hydroxylated α-Al2O3(0001), with 15.3 bridging OH per nm², C atom (bonded to 2 O and C) of intact adsorbed CF3COOH, coverage 0.73 per nm² / PBEsol ΔSCF on r²SCAN+rVV10 geometries (remark: its lab check passed, but had no case like this; partly dissociated, with a bond stretched by over 18%; less sure, as electrons probably drifted into a level that the hole pulls down) / C 1s core ionization energy (relative to the vacuum level of the surface with no adsorbate, calibrated using one experimental peak): 293.40 eV
amorphous GaZnO_x (Ga/Zn = 1/5), O atom (neighbours Zn at 1.96 Å (which has 3 O), Zn at 2.01 Å (3 O), Zn at 2.03 Å (4 O), Zn at 2.20 Å (4 O); 2.89 Å from the defect) at an O vacancy (charge +1; the missing O was bonded to 4 Zn; nearest metals Zn at 1.6 Å, Zn at 2.1 Å, Zn at 2.7 Å, Zn at 2.7 Å and Ga at 3.2 Å) / r²SCAN (remark: a learned potential made the glass; this form is never the stable one in HSE06) / site-projected s spin magnetisation (PAW sphere): 0.007 electrons / p spin population ρ_p inside the atom's PAW sphere: 0.050 electrons
perovskite LaPdO3, after r2SCAN structural relaxation, unit cell with c < a < b / r²SCAN + spin-orbit coupling + Boltzmann transport with a constant mean free path (remark: not checked against measurements) / [ρ(B) − ρ(0)]/ρ(0) (orbital, B ⊥ J, mean of three axes, Bλ = 100 T nm): 2.5 % / [ρ(B) − ρ(0)]/ρ(0) (orbital, B ⊥ J, mean of three axes, Bλ = 1000 T nm): 50 % / longitudinal orbital magnetoresistance Δρ/ρ at Bℓ = 100 T nm, averaged over three axes: 1.1 % / longitudinal orbital magnetoresistance Δρ/ρ at Bℓ = 1000 T nm, averaged over three axes: 13 %
wurtzite AlN co-doped with Zn (8.33% of cation sites) and Ti (8.33% of cation sites), (0001) thin film under 0% biaxial strain, one quasirandom Al40Zn4Ti4N48 supercell / r²SCAN+rVV10 (remark: not checked against measurements) / open-circuit longitudinal sound velocity along the c axis: 10.03 km/s
AlI⁺ formation from gas-phase AlFI (e⁻ + AlFI → AlI⁺ + F + 2e⁻) / CCSD(T)//ωB97X-D3(BJ) (remark: not checked against measurements) / 0 K thermochemical threshold energy: 13.44 eV
amorphous SiO2 with a surface Si-CH3 density of 4.1 nm⁻², etch step (*O)3Si(CH3) + HF(g) → (*O)2SiF(CH3) + *OH (HF breaking the Si-O back bond), reacting Si initially has nearest neighbors O at 1.62, 1.64 and 1.67 Å and C at 1.85 Å and loses its bond to the one at 1.62 Å, 1.45 nm² cell / HSE06-D3(BJ)//r²SCAN+rVV10 with a ωB97M-V cluster correction (remark: not checked against measurements; may include the release of crowding strain; one patch of a glass that a learned potential made; one site of one small amorphous model) / energy of reaction (infinitely separated reactants to product): -0.11 eV
uncovered (111) face of iridium, C atom (in CH3N; bonded to 3 H and N) of the adsorbed product of the step NMe2* → NMe* + CH3* (earlier: NMe2 is adsorbed alone), surface coverage 0.98 nm⁻² / r²SCAN on r²SCAN+rVV10 geometries (remark: the product may have lower forms) / ground-state Bader charge of C: 0.33 e / C Bader charge (core-hole state, incl. hole charge): -0.75 e / gain in QTAIM electron population of the adsorbate due to the core hole (exaggerates the charge transfer): 0.61
Mo(110), with half a layer of O in threefold hollows (2×1), surface Mo atom (bonded to 2 O and 10 Mo, and to O of the adsorbate; 1.1 Å below the adsorbate-free surface's top heavy atom) beside intact adsorbed MeCHO, coverage 0.89 per nm² / r²SCAN ΔSCF on r²SCAN+rVV10 geometries / Mo 3d5/2 BE (vs. E_F, one-point calibration to experiment): 228.41 eV / ΔE_B(Mo 3d5/2) relative to the substrate line: 0.51 eV / initial-state contribution to the Mo 3d5/2 core-level shift relative to the substrate peak: 0.58 eV / Mo 3d5/2 core-level shift from the substrate line (final-state part only): -0.07 eV
gaseous MoMe(CO)2, name: dicarbonyl(methyl)molybdenum / ωB97M-V//ωB97X-D3(BJ) (remark: a ground state's spin is unsure) / Mo 4d character of the added electron's orbital in the geometry-optimised anion: 56 % / O 2p character of the added electron's orbital in the geometry-optimised anion: 22 % / C 2p character of the added electron's orbital in the geometry-optimised anion: 19 % / RMS radius of the excess-electron orbital in the relaxed anion: 1.7 Å
the aqueous cleavage of the Si-N bond of Si(NHSiH3)(NH2)2-NHSiH3 (a cluster model of silicon nitride) by HF2⁻, 3 further explicit waters, etchant at 1 mol/L, an alternative to the lowest path found, associative path / ωB97M-V/C-PCM//B3LYP-D4 (remark: this method missed its lab check; ωB97M-V's Si-N barriers are far below those from measured etch rates) / Gibbs energy of activation at 25 °C taken as the largest increase from the reactants or any preceding minimum: 73.6 kJ/mol
C-type Y2O3, Ni_Y defect, ground-state configuration in each charge state / DD-r²SCAN (remark: not checked against measurements) / relaxation volume in charge state 0: -13.2 Å³
reaction Si2* → 2 Si* on Ni/Si-terminated NiSi(111) / optB88-vdW//rev-vdW-DF2 (remark: the same calculation in rev-vdW-DF2 missed its lab check; an adsorbate's atoms are at most weakly bonded to each other; the barrier may be far too high, as the path may not begin at the reactant's lowest pose) / forward barrier E_a,fwd, referenced to the adsorbed reactant: 0.66 eV
HfF4 adsorbed on Si(100)-(2×1), with one Cl on each dimer atom, coverage 0.85 per nm², reacted: HfF4Cl (with Cl from the surface, on Si) / rev-vdW-DF2//r²SCAN+rVV10 (remark: not checked against measurements; other products may be lower) / E_ads for reactive adsorption from the gas phase (negative if exothermic): -0.46 eV
gas-phase dissociative electron attachment e⁻ + dmap → (CH3)2NCH2CHO + CH3⁻, parent molecule: 1-dimethylamino-2-propoxyl radical / PBE0-D3(BJ)//ωB97X-D3(BJ) (remark: not checked against measurements) / 0 K thermochemical threshold energy: 0.71 eV
an O vacancy in amorphous In-Zn oxide (In:Zn = 1:5), Fermi level at the conduction band minimum, against ½O2 / HSE06 (remark: a learned potential made the glass; not checked against measurements) / SD of E_form over sites (charge state +2): 0.63 eV
gaseous AlMeCl2(NH3) / PBE0-D3(BJ) / μ: 5.97 D / HOMO energy level: -7.96 eV / computed frontier orbital energy gap: 6.89 eV / zero-point vibrational correction: 205.2 kJ/mol / standard molar entropy S°_m(298 K): 389 J/(mol K) / harmonic vibrational frequency of the most intense IR band: 1272 cm⁻¹
antipolar orthorhombic (Pbca) HfO2 with La on 12.5% of the cation sites and Nb on 12.5% of the cation sites, stress-free, one quasi-random Hf24La4Nb4O64 cell / r²SCAN (remark: not checked against measurements) / short lattice constant of the pseudocubic cell: 5.077 Å / second-longest pseudocubic lattice parameter: 5.136 Å / longest pseudocubic lattice constant: 5.278 Å
bond-cleaving attack of F⁻ in water on the Ge–N bond of Ge(OH)3-NH2 (a model cluster for an oxidized Ge nitride surface), 1 M etchant, 3 more waters treated explicitly, associative channel / DLPNO-CCSD(T)/CBS//B3LYP-D4 plus ωB97M-V/SMD solvation (remark: this method missed its lab check) / Gibbs free energy of the reactant complex relative to the separated reactants at 25 °C: 22.4 kJ/mol / Gibbs free energy of the first transition state (Ge-F bond formation) relative to the separated reactants at 25 °C: 36.1 kJ/mol / Gibbs free energy of the first intermediate (adduct) relative to the separated reactants at 25 °C: 24.1 kJ/mol / ΔG‡(TS2, H transfer) measured from the separated reactants at 25 °C: 52.3 kJ/mol / ΔG of the second intermediate vs. separated reactants (adduct, 25 °C): 43.8 kJ/mol / Gibbs energy ΔG of transition state 3 (hydrogen transfer step) with respect to infinitely separated reactants at 25 °C: 44.5 kJ/mol
Pd5InAs (P4/mmm), r2SCAN structure / r²SCAN + Boltzmann transport with a constant mean free path (remark: this method missed its lab check; a component's sign depends on the scattering that is assumed; the bands' parts of the mean Hall coefficient nearly cancel, so unequal scattering could change even its sign) / initial slope dρ_H/dB of the ordinary Hall resistivity for B ∥ a at 295 K (negative if electron-like): -2.94 ×10⁻¹⁰ m³/C / ordinary weak-field Hall coefficient at 295 K with the field along the c axis (negative for electron-like carriers): 5.94 ×10⁻¹⁰ m³/C / orientationally averaged weak-field ordinary Hall coefficient at 295 K: 0.022 ×10⁻¹⁰ m³/C
MgO(100) (initially clean) + 5.7 HCl(ads) per nm², 1.41 nm² supercell / r²SCAN+rVV10 (remark: a rebuilt layer, which a real surface needn't reach; from a provisional projection) / average ICOHP of the Cl-Mg bonds for added Cl coordinated to 2 Mg: -1.37 eV / average covalent bond order ICOBI between Cl and Mg for newly added Cl bonded to 2 Mg: 0.18
the gas-phase dissociative electron attachment e⁻ + SH → S⁻ + H / r²SCAN-D4//ωB97X-D3(BJ) (remark: not checked against measurements) / 0 K thermochemical threshold energy: 1.55 eV
reactant complex of the gas-phase reaction Zr(N(CH3)2)4 + HOSiH2OSiH2OH → Zr(OSiH2OSiH2OH)(N(CH3)2)3 + HN(CH3)2, singlet; second reactant: a molecular model of a pair of neighbouring silanols; surface modeled: silica / ωB97X-D3(BJ) / relative entropy at 298 K and 1 bar (vs. separated reactants): -259.8 J/(mol K) / Zr···O separation in the shorter of the additional bonds joining the reactants: 2.42 Å / Zr-O Mayer bond index for the shorter of the additional bonds between the reactant fragments: 0.35 / Zr–O bond length for the longer additional bond between the two reactants: 2.43 Å / Mayer bond order of the longer additional Zr-O bond between the two reactants: 0.21 / nitrogen–silicon interatomic distance for the additional bond joining the reactants: 1.95 Å
the reaction CH2CCHCCH* → CHCCHCCH* + H* on Si-terminated PtSi(011) (axes b < a < c) / rev-vdW-DF2 (remark: not checked against measurements) / reaction energy relative to isolated adsorbed species, without coadsorbate interactions: 0.09 eV
a 5-layer stack of BN in Ab Ca Ac Ca Ab stacking, sites lettered from the bottom, anions in capitals / HSE06 on r²SCAN+rVV10 geometries (remark: not checked against measurements) / ⟨φ⟩_2 − ⟨φ⟩_1 (layer averages of the electrostatic potential at the atoms, numbered from the lowest layer): -88.9 mV / ⟨φ⟩_3 − ⟨φ⟩_2 (layer averages of the electrostatic potential at the atoms, numbered from the lowest layer): -0.6 mV / ⟨φ⟩_4 − ⟨φ⟩_3 (layer averages of the electrostatic potential at the atoms, numbered from the lowest layer): 0.6 mV / ⟨φ⟩_5 − ⟨φ⟩_4 (layer averages of the electrostatic potential at the atoms, numbered from the lowest layer): 88.9 mV